formula  symmetry  case  method  surface energy [J/m²]
Cu2PSe3  Imm2  (112) surface  r²SCAN  0.27